Crystal & Symmetry & Theory & Result \\
\hline
AlInCu2OSe3 & P1 & r²SCAN & calculated density 5.464 g/cc; average nearest-neighbor distance ⟨dNN⟩ 2.150 Å; a 5.431 Å; b-axis length 5.437 Å; cell length c 6.575 Å; average distance from the O site to its 4 nearest neighbors 2.051 Å \\
In2PdY3 & P-3m1 & r²SCAN & calculated density 6.676 g/cc; average nearest-neighbor distance ⟨dNN⟩ 3.138 Å; a 5.185 Å; cell length c 6.440 Å; average distance from the In site to its 14 nearest neighbors 3.409 Å \\